| Formula | Space group | Case | Functional | Remark | Volume [Å³ per atom] |
|---|---|---|---|---|---|
| ordered In0.5Ga0.5Se0.5Te0.5 | R3m | - | PBE+D3(BJ) | - | 30 |
| ordered As2S2Te0.5Se0.5 | Imm2 | +1.5% uniaxial strain parallel to [100] | DFT (LDA) | doubtful: it relaxed to a cell whose proportions differ from the given one's by over 8% | 24 |